{"compound": "cubic diamond (carbon)", "system": "(C_i + H_i) complex, net magnetization 0 μB (q = +1), 1 μB (q = 0)", "method": "HISS", "remark": "such values missed their lab check", "emission width at 0 K (electron capture at charge +1) [eV]": 0.24, "emission width at 0 K (hole capture at charge 0) [eV]": 0.23}
{"compound": "4H-silicon carbide", "system": "Zn_Si, Si(h) site, total magnetization 3 μ_B (q = +1) and 2 μ_B (q = 0)", "method": "HISS", "remark": "the spin is unsure; such values missed their lab check", "emission width at 0 K (electron capture at charge +1) [eV]": 0.33}
{"compound": "HfO2", "space_group": "Pca21", "system": "W on Hf's site, net spin 1 μB at charge +1 and 2 μB at charge 0", "method": "HISS", "remark": "such values missed their lab check", "emission width at 0 K (electron capture at charge +1) [eV]": 0.58, "emission width at 0 K (hole capture at charge 0) [eV]": 0.56}
{"compound": "wurtzite aluminum nitride", "space_group": "#186", "system": "(V_Al + V_N) complex, net magnetization 1 μB (q = -1), 0 μB (q = -2)", "method": "HSE06", "remark": "such values missed their lab check", "emission width at 0 K (electron capture at charge -1) [eV]": 0.59}
{"compound": "hexagonal gallium nitride", "system": "(O_N + H_i) complex, total magnetic moment 1 μB for q = +1 and 0 μB for q = 0, metastable configuration at q = 0", "method": "HISS", "remark": "one charge is never the lowest (negative U); the pair isn't bound at some charges; such values missed their lab check", "emission width at 0 K (hole capture at charge 0) [eV]": 0.48}
{"compound": "silicon-I", "system": "(Au_Si + Ga_Si) complex, net magnetization 1 μB (q = -1), 0 μB (q = -2)", "method": "DD-r²SCAN", "remark": "such values missed their lab check", "emission width at 0 K (hole capture at charge -2) [eV]": 0.11}
{"compound": "beta-Si3N4", "space_group": "P63/m", "system": "interstitial Ta, net spin 0 μB at charge -1 and 1 μB at charge -2, in a metastable form at charge -1", "method": "HSE06", "remark": "one charge is never the lowest (negative U); a lower electronic state was found; the same atoms are lower as another defect; such values missed their lab check", "emission width at 0 K (electron capture at charge -1) [eV]": 0.48, "emission width at 0 K (hole capture at charge -2) [eV]": 0.49}
{"compound": "zinc-blende gallium arsenide", "system": "(Be_Ga + V_As) complex, net magnetization 0 μB (q = +2), 1 μB (q = +1)", "method": "HISS", "remark": "one charge is never the lowest (negative U); such values missed their lab check", "emission width at 0 K (electron capture at charge +2) [eV]": 0.13, "emission width at 0 K (hole capture at charge +1) [eV]": 0.20}